Computed values

RbAuCl3 (#12) by r2SCAN => mean shortest distance from Cl to any other atom 2.317 Å